DFT results

Q: What does LDA (VWN) give for MoAl5 [P-62m]?
A: The density of states N(E) averaged over approximately E_F ± 0.2 eV is 0.583 states/eV per atom.